Simulation summary

We ran r2SCAN-D4//ωB97X-D3(BJ) on an intermediate in the gas-phase reaction Ir(CH2CHCH2)(CO)3 + Si2H6 → Ir(SiH3)(CO)3 + SiH3CH2CHCH2 (singlet, with only the breaking Ir–C and forming Ir–Si bonds present among the reacting bonds) (remark: not checked against measurements) and found that its enthalpy minus the summed enthalpies of the isolated reactants, all at 298 K is -63.9 kJ mol⁻¹. We ran B2GP-PLYP-D3(BJ)//ωB97X-D3(BJ) on the gas-phase dissociative ionization e⁻ + Rh(acac)(C2H4)2 → Rh(acac)(C2H4)⁺ + C2H4 + 2 e⁻ (acac: acetylacetonato) (remark: not checked against measurements) and found that its 0 K thermochemical limit for the reaction is 9.13 eV.